DFT results

Formula; Space group; Theory; net spin moment [μB/atom]
BC2N; R3m; r2SCAN+rVV10; 0.00
NaCuI2; P3m1; DFT-r2SCAN; 0.00